CoNb2(P2O7)3 [#14] by r²SCAN+U -> n-type DOS effective mass 5.8 m0, effective density of states in the conduction band at 300 K 3.5e+20 per cm³, ΔE to next CB (same spin) 0.00 eV, opposite-spin CB edge relative to the overall CB minimum 0.02 eV, hole DOS mass m_dh 19 m0, VB effective density of states at 300 K 2e+21 per cm³
YNiCu2 [#63] by r2SCAN meta-GGA -> Drude plasma frequency 3.89 eV, √⟨v_F²⟩ 4.46 ×10⁵ m/s, ρ_0 × λ 15.4 ×10⁻¹⁶ Ω m², ω_p,min 2.34 eV, largest principal value of ω_p 4.49 eV, resistivity × MFP along the best axis 11.8 ×10⁻¹⁶ Ω m²
CeAlH6 [R-3m] by r²SCAN shifted to the HSE06 gap -> refractive index n (λ → ∞) 2.12, optical dielectric constant 4.49, index of refraction at 589 nm 2.18, long-wavelength Δn 0.028, Δn at 589 nm 0.027, Abbe number 25
C11H11NO3 [#2] by HSE06 hybrid DFT -> computed bandgap 3.29 eV
La4SbAs2Se [#10] by r²SCAN+rVV10 -> ρ × λ (worst axis) 32.0 ×10⁻¹⁶ Ω m²
Na3AgU2Se6 [#12] by HSE06 hybrid DFT -> computed bandgap 2.01 eV
Cs3Rb3CaCl8 [#166] by r²SCAN+rVV10 -> n-type DOS effective mass 0.52 m0, effective density of states in the conduction band at 300 K 9.3e+18 per cm³, spacing of the two lowest CBs 0.81 eV, effective hole mass 5.0 m0, hole DOS mass m_dh 14 m0, VB effective density of states at 300 K 1.3e+21 per cm³
Al2AmBr8 [#13] by r²SCAN+rVV10 -> Al 3p electron count per atom (filled states) 1.5, Am 6d electron count per atom (filled states) 1.2, Am 5f electron count per atom (filled states) 7.0, occupied Am 5f band center relative to the valence band maximum -0.09 eV, Br 4p electron count per atom (filled states) 5.3, occupied Br 4p band center relative to the valence band maximum -4.49 eV
MoFeNi [C2/m] by r2SCAN meta-GGA -> N(E_F) 0.71 per eV per atom
Li3Tb2DyS6 [#12] by r²SCAN shifted to the HSE06 gap -> index of refraction at 589 nm for light polarized perpendicular to the ab-plane 2.37, refractive index at 589 nm for light polarized along b 2.49, refractive index for 589 nm light polarised parallel to the a-axis 2.49
TlBr2 [#88] by r²SCAN+rVV10 -> NN Tl–Br separation 2.61 Å
LaRhGa4 [#63] by r2SCAN meta-GGA -> La 5d electron count per atom (filled states) 2.3, occupied La 5d band centre relative to E_F -2.57 eV, La 4f electron count per atom (filled states) 0.2, occupied La 4f band centre relative to E_F -1.61 eV, Rh 4d electron count per atom (filled states) 8.4, occupied Rh 4d band centre relative to E_F -2.77 eV
C18H20CuN4O6 [#2] by r²SCAN+rVV10 -> magnetic moment per atom 0.02 μ_B/atom
Na2LiAsSe4 [#82] by r²SCAN+rVV10 -> average volume per atom 25.1 Å³ per atom
Ho7PtI12 [R-3] by r²SCAN+rVV10 (remark: 4f levels left out) -> computed bandgap 0.21 eV
C26H20N2O8 [#2] by r²SCAN+rVV10 -> m_e* along a 1.1 m0, effective mass of electrons at an angle of 7° to the crystallographic b axis 10 m0
KTiIO6 [P312] by r2SCAN meta-GGA -> computed bandgap 2.57 eV
FePd2 [#164] by r²SCAN with spin–orbit coupling -> spin magnetization μ₀M 1.05 T
LiBaZr2F11 [#87] by r²SCAN with spin–orbit coupling -> energy separation of the spin-split valence bands 0.00 meV, k-linear spin-splitting coefficient of the valence band 0.00 eV Å, conduction-band spin splitting 0.00 meV, conduction-band spin-splitting coefficient α 0.00 eV Å
MnPt3Ga2 [C2/m] by r2SCAN meta-GGA -> NN Pt–Ga separation 2.59 Å, NN Mn–Pt separation 2.70 Å
ordered LaGa0.5Al2.5 [#38] by r2SCAN meta-GGA -> average volume per atom 22.3 Å³ per atom
Ba4P2O [#139] by r²SCAN+rVV10 -> modulus of rigidity (G) 24.1 GPa, Young's modulus (Y) 61.7 GPa, negative ratio of transverse to axial strain 0.28, calculated density 4.75 g/cc, B 46.6 GPa, universal elastic anisotropy index 0.48
Ni3Zn2P [#166] by r2SCAN meta-GGA -> spectral reflectance R(λ) at 450 nm 46 %, spectral reflectance R(λ) at 550 nm 54 %, spectral reflectance R(λ) at 633 nm 60 %, spectral reflectance R(λ) at 650 nm 60 %
weberite-type Nd3NbO7 [#63] by r2SCAN meta-GGA -> NN Nb–O separation 1.99 Å, NN Nd–O separation 2.30 Å